Calculated properties

1. TiAsS4 (P2/m, no. 10), sheet, 1-layer-thick film: HSE06+D3(BJ) (remark: doubtful: it includes the strain energy of another functional's geometry) formation energy from the elements -0.7 eV/atom
2. DyZnAl (P-62m, no. 189): mBEEF magnetic moment 1.6 μ_B/atom
3. Hf2NbCN2(110) slab (I4mm, no. 107), 11.2 Å slab: r2SCAN density of states N(E) averaged over approximately EF ± 0.2 eV 0.295 states/eV per atom
4. Mo3S4Te2 (Cm): optB86b-vdW (remark: doubtful: it includes the strain energy of another functional's geometry) formation energy from the elements -0.8 eV/atom
5. RuFeSi (Cmcm, no. 63): r2SCAN density of states N(E) averaged over approximately EF ± 0.4 eV 0.641 states/eV per atom, degree of spin polarisation around EF -45.99 %, highest spin moment of any atom 2.534 μ_B
6. MoSi2C3 (P63mc, no. 186), N_C center (next to 3 Mo and 1 Si), on 1 of 24 sublattice sites: r2SCAN density of states N(E) averaged over approximately EF ± 0.4 eV 0.313 states/eV per atom
7. Bi4Sb2Se4Te5 (Cm): rVV10 formation energy from the elements -0.2 eV/atom
8. Ta2TiC3 (Pmmm), neutral C vacancy (site 1 of 4), 48-atom cell: vdW-DF3-opt1 density of states N(E) averaged over approximately EF ± 0.4 eV 0.312 states/eV per atom
9. V5Sn (Cmmm, no. 65): v2-sregTM density of states N(E) averaged over approximately EF ± 0.2 eV 0.915 states/eV per atom
10. La4Te7 (Cmm2), Br substituting for Te (5-fold site), 1 in 21: PBEsol density of states N(E) averaged over approximately EF ± 0.4 eV 0.192 states/eV per atom
11. Cu2CdSiS4 (Pmn21), Ga substituting for Cd, 1 in 4: r2SCAN+D3(BJ) total spin magnetic moment of the cell 1 μ_B, highest spin moment of any atom 0.243 μ_B
12. Zr2Pt2Ga (C2/c), (100) surface, 4.4 Å film: HSEsol density of states N(E) averaged over approximately EF ± 0.2 eV 0.418 states/eV per atom
13. Lu12AsPS8 (Amm2): HSE06 volume 21 Å³ per atom
14. RbCaCl3 (P4/mbm): PET-MAD-S 1.6 (machine-learned potential) formation energy from the elements -2.6 eV/atom
15. TiOCl (Pmmn, no. 59), sheet, 1-layer-thick film: r2SCAN+D3(BJ) cleavage energy Ecl 0.3 J m-2
16. Zr6FeAl2 (P-62m), neutral Fe-on-Zr antisite (13-fold site), 27-atom cell: TASK density of states N(E) averaged over approximately EF ± 0.4 eV 0.846 states/eV per atom, degree of spin polarisation around EF -5.55 %, total spin magnetic moment of the cell 1.589 μ_B, highest spin moment of any atom 3.298 μ_B